Computed values

* Ta at the Σ11 (113)[1-10] symmetric tilt grain boundary in fcc Rh, substitutional solute on the Rh site, 8.35 atoms nm⁻²: r2SCAN + Landauer transport (remark: this method missed its lab check on pure metals' clean boundaries; the solute hardly binds there; the solute's site lies off the boundary plane; may not be converged) specific resistance added to the clean boundary's 0.45 fΩ m², specific resistance 0.644 fΩ m², mean electron reflection probability 60.3 %, Landauer conductance per area 0.9362 ×10¹⁵ S/m²
* N at the (11-22)[1-100] symmetric tilt grain boundary in hcp Ru, interstitial, 4.23 solute atoms per nm²: PBEsol + Landauer transport (remark: the same calculation in r2SCAN missed its lab check on pure metals' clean boundaries; may not be converged) specific resistance added to the clean boundary's 0.152 fΩ m², specific resistance 0.546 fΩ m², mean electron reflection probability 47.7 %, Landauer conductance per area 0.8732 ×10¹⁵ S/m²
* B at the (221)[1-10] Σ9 STGB of fcc Ir, interstitial segregant, 2.25 atoms/nm² of boundary: PBEsol + SOC + Landauer transport (remark: the same calculation in r2SCAN missed its lab check on pure metals' clean boundaries; may not be converged) specific resistance added to the clean boundary's 0.025 fΩ m², specific resistance 0.697 fΩ m², mean electron reflection probability 56.6 %, Landauer conductance per area 0.8124 ×10¹⁵ S/m²
* interstitial H at the Σ3 (111)[1-10] symmetric tilt grain boundary in CsCl-type NiAl, solute coverage 3.52 atoms/nm²: LAK + Landauer transport (remark: the same calculation in r2SCAN missed its lab check on pure metals' clean boundaries; may not be converged) specific resistance added to the clean boundary's 0.031 fΩ m², specific resistance 0.749 fΩ m², mean electron reflection probability 44.7 %, Landauer conductance per area 0.5967 ×10¹⁵ S/m²
* W at the coherent Σ3 (112)[1-10] twin STGB of Mo (bcc), substitutional solute on the Mo site, 2.74 atoms nm⁻²: r2SCAN + Landauer transport (remark: this method missed its lab check on pure metals' clean boundaries; the solute hardly binds there; the solute's site lies off the boundary plane; may not be converged) specific resistance added to the clean boundary's 0.011 fΩ m², specific resistance 0.671 fΩ m², mean electron reflection probability 44.6 %, Landauer conductance per area 0.6646 ×10¹⁵ S/m²
* high-Σ asymmetric grain boundary in fcc Cu (Σ75, 52.2°, planes (3 -4 0)/(2 -11 10)) with interstitial S, MLFF-screened site, rank 33 out of 62 counting from the most stable, areal solute concentration 1.04 atoms/nm²: PBEsol + Landauer transport (remark: the same calculation in r2SCAN missed its lab check on pure metals' clean boundaries; the solute changed the boundary's structure) specific resistance added to the clean boundary's 0.103 fΩ m², specific resistance 0.299 fΩ m², mean electron reflection probability 25.9 %, Landauer conductance per area 0.8665 ×10¹⁵ S/m²
* O at the asymmetric 52.2° grain boundary (3 -4 0)/(2 -11 10) (Σ75) in bcc W, lowest arrangement found, 2.66 solute atoms per nm²: r2SCAN + Landauer transport (remark: this method missed its lab check on pure metals' clean boundaries; the solute changed the boundary's structure; a lower structure may exist) specific resistance added to the clean boundary's 0.1 fΩ m², specific resistance 1.73 fΩ m², mean electron reflection probability (incident from the (3 -4 0) grain) 58.3 %, mean electron reflection probability (incident from the (2 -11 10) grain) 58.7 %, Landauer conductance per area 0.3385 ×10¹⁵ S/m²
* interstitial C at the 104° (2 -3 5)/(-1 0 -1) asymmetric grain boundary in MnP-type NiSi, MLFF-screened site, rank 133 out of 147 counting from the most stable, areal solute concentration 0.79 atoms/nm²: LAK + Landauer transport (remark: the same calculation in r2SCAN missed its lab check on pure metals' clean boundaries; may depend on the cell's size; may not be converged) specific resistance added to the clean boundary's 0.27 fΩ m², specific resistance 2.28 fΩ m², mean electron reflection probability (incident from the (2 -3 5) grain) 56.1 %, mean electron reflection probability (incident from the (-1 0 -1) grain) 59.1 %, Landauer conductance per area 0.2522 ×10¹⁵ S/m²
* Ni_Ru at the Σ5(310)[001] STGB in RuAl (CsCl structure), solute coverage 3.55 atoms/nm²: r2SCAN + Landauer transport (remark: this method missed its lab check on pure metals' clean boundaries; the solute hardly binds there; the solute's site lies off the boundary plane; may not be converged) specific resistance added to the clean boundary's 0.080 fΩ m², specific resistance 2.48 fΩ m², mean electron reflection probability 76.4 %, Landauer conductance per area 0.3085 ×10¹⁵ S/m²
* interstitial H at the Σ3 (112)[1-10] symmetric tilt grain boundary in L12 Al3Sc, solute coverage 1.22 atoms/nm²: r2SCAN + Landauer transport (remark: this method missed its lab check on pure metals' clean boundaries; may not be converged) specific resistance added to the clean boundary's 0.010 fΩ m², specific resistance 1.78 fΩ m², mean electron reflection probability 50.1 %, Landauer conductance per area 0.2807 ×10¹⁵ S/m²
* Ag substituting for Mo at the (112)[1-10] symmetric tilt grain boundary in C11b MoSi2, 1.22 solute atoms per nm²: LAK + Landauer transport (remark: the same calculation in r2SCAN missed its lab check on pure metals' clean boundaries; may not be converged; sensitive to the cell, as the crystal has few channels) specific resistance added to the clean boundary's -4.3 fΩ m², specific resistance 12.1 fΩ m², mean electron reflection probability 58.5 %, Landauer conductance per area 0.04825 ×10¹⁵ S/m²